Computed values

We ran OFR2 on BiTe [Fm-3m] (+1.5% biaxial strain in the (001) plane) and found that its N(E) within ~0.2 eV of EF is 0.812 states/eV per atom, its mean Fermi velocity ⟨vF⟩ is 11.22 10⁵ m/s, its total energy per atom referenced to zero strain is 6.172 meV/atom and its average in-plane stress (tensile positive) is 1.911 GPa. We ran GGA-PBEsol on Mg2Ni3Si [R-3m] (-3% uniaxial strain along [0001], other dimensions held) and found that its N(E) within ~0.2 eV of EF is 0.350 states/eV per atom, its total energy per atom referenced to zero strain is 11.18 meV/atom and its uniaxial tensile stress (negative in compression) is -9.431 GPa. When Ni3RuGe2Si2 [Amm2] (-1% strain applied along the [010] axis) is calculated with SG4, the N(E) within ~0.2 eV of EF is 0.221 states/eV per atom. When Sn3Sc2 [Immm] is calculated with r²SCAN, the N(E) within ~0.2 eV of EF is 0.528 states/eV per atom. We ran AM05 on ZnPbTe2 [R-3m] and found that its N(E) within ~0.2 eV of EF is 0.197 states/eV per atom and its mean Fermi velocity ⟨vF⟩ is 5.464 10⁵ m/s. We ran WC on In2Zr6N [P4/mmm] (+1% [110] uniaxial strain, lateral dimensions fixed) and found that its N(E) within ~0.2 eV of EF is 1.028 states/eV per atom. We ran GGA-PBEsol on AgNi4Ir [P3m1] and found that its N(E) within ~0.2 eV of EF is 1.611 states/eV per atom, its near-EF spin polarization is -62.21 %, its Voigt–Reuss–Hill shear modulus is 74.91 GPa, its polycrystalline Young's modulus (Hill) is 201.5 GPa, its elastic tensor component C11 is 361.2 GPa and its elastic tensor component C12 is 182.7 GPa. We ran r²SCAN on YFe2O [Imma] (-1.5% strain applied along the [010] axis) and found that its N(E) within ~0.2 eV of EF is 0.635 states/eV per atom, its near-EF spin polarization is 21.46 % and its highest spin moment of any atom is 2.182 μB. We ran GGA-PBEsol on NiNb5 [Cmmm] (-1% strain applied along the [001] axis) and found that its N(E) within ~0.2 eV of EF is 0.988 states/eV per atom, its total energy per atom referenced to zero strain is 1.082 meV/atom and its uniaxial tensile stress (negative in compression) is -1.826 GPa. When La2CoN3 [Immm] is calculated with GGA-PBEsol, the N(E) within ~0.2 eV of EF is 0.652 states/eV per atom, the near-EF spin polarization is -51.34 % and the highest spin moment of any atom is 1.177 μB. We ran GGA-PBEsol on fcc Ir [Fm-3m] (+3% shear strain between [110] and [001]) and found that its N(E) within ~0.2 eV of EF is 0.905 states/eV per atom, its mean Fermi velocity ⟨vF⟩ is 7.913 10⁵ m/s, its total energy per atom referenced to zero strain is 11.49 meV/atom and its shearing stress (τ) is 8.786 GPa. We ran r²SCAN on InAlPt [P4/nmm] (+2.25% strain applied along the [100] axis) and found that its N(E) within ~0.2 eV of EF is 0.371 states/eV per atom and its uniaxial tensile stress (negative in compression) is 2.411 GPa. When ZrHf4N4 [I4/m] (ε_biax = -1.5% in the (001) plane) is calculated with HSE (remark: doubtful: the average over energy may be far from the value at the Fermi level itself, and can even change the other way), the N(E) within ~0.2 eV of EF is 0.377 states/eV per atom. We ran HISS+SOC on B2 AlRu (ε_biax = -1.6% in the (110) plane) and found that its N(E) within ~0.2 eV of EF is 0.544 states/eV per atom, its mean Fermi velocity ⟨vF⟩ is 7.096 10⁵ m/s, its total energy per atom referenced to zero strain is 9.603 meV/atom and its average in-plane stress (tensile positive) is -7.768 GPa. When In3GaN2Sb2 [Pm] is calculated with HSE (remark: doubtful: the average over energy may be far from the value at the Fermi level itself, and can even change the other way), the N(E) within ~0.2 eV of EF is 0.238 states/eV per atom. When δ-WC (+3% strain applied along the [11-20] axis) is calculated with r²SCAN, the N(E) within ~0.2 eV of EF is 0.135 states/eV per atom, the total energy per atom referenced to zero strain is 16.83 meV/atom and the uniaxial tensile stress (negative in compression) is 17.16 GPa. We ran rev-vdW-DF2 on Hf3S5Te [P3m1] (ε_biax = +1.2% in the (0001) plane) and found that its N(E) within ~0.2 eV of EF is 0.217 states/eV per atom, its total energy per atom referenced to zero strain is 2.821 meV/atom and its average in-plane stress (tensile positive) is 1.598 GPa. We ran r²SCAN on Ba4RhAg3 [R-3m] and found that its N(E) within ~0.2 eV of EF is 0.569 states/eV per atom, its Voigt–Reuss–Hill shear modulus is 9.99 GPa, its polycrystalline Young's modulus (Hill) is 26.93 GPa, its elastic tensor component C11 is 39.97 GPa, its elastic tensor component C12 is 25.84 GPa and its elastic tensor component C13 is 20.98 GPa. When L12 Ru3Nb (+2.4% strain applied along the [110] axis) is calculated with vdW-DF3-opt1, the N(E) within ~0.2 eV of EF is 1.171 states/eV per atom and the mean Fermi velocity ⟨vF⟩ is 4.572 10⁵ m/s. We ran LDA+SOC on NiAs-type ZrTe [P63/mmc] and found that its N(E) within ~0.2 eV of EF is 0.415 states/eV per atom. We ran r²SCAN on BaSrAs [I4/mmm] and found that its N(E) within ~0.2 eV of EF is 0.366 states/eV per atom. When TiTa2SiC4 [P3m1] is calculated with r²SCAN+SOC, the N(E) within ~0.2 eV of EF is 0.453 states/eV per atom. When L12-ordered PtFe3 (+1.5% strain applied along the [110] axis) is calculated with v2-sregTM (remark: doubtful: the cells may differ in a second way, such as a distortion that only some of them made, so their differences needn't come from the stated change), the N(E) within ~0.2 eV of EF is 0.834 states/eV per atom. When InV2FeN [P4/mmm] (cell parameters taken from FeCo2InN) is calculated with PBEsol+SOC, the N(E) within ~0.2 eV of EF is 0.904 states/eV per atom, the highest spin moment of any atom is 1.429 μB and the largest absolute orbital contribution to an atom's magnetic moment is 0.064 μB.